First-principles data

1. tetragonal MgSr$_7$ (space group P4/mmm, #123): r2SCAN magnetization M 0.00 μ_B/atom
2. tetragonal mercury(II) fluoride (space group P4$_2$/mnm, #136): r2SCAN formation energy per atom -1.56 eV per atom; vs experiment: HgF2 (Fm-3m): formation enthalpy = -422.58 kJ/mol (298 K)
3. hexagonal GaSF (space group P$\bar{6}$m2, #187), gap: HSE06, wavelength: 589, thickness: 500: an independent-particle absorption spectrum (PBE, shifted to HSE06's gap) calculated offset of the absorption edge above E$_g$ 0.06 eV, spread of the absorption onset energy E$_{onset}$ between polarisations 0.78 eV, linear absorption coefficient at a wavelength of 589 nm 1.34 per μm, maximum theoretical power conversion efficiency (PCE) of a solar absorber layer 500 nm thick 20.9 %
4. cubic AuRa (space group Pm$\bar{3}$m, #221): linear response in PBEsol total EPC strength 0.60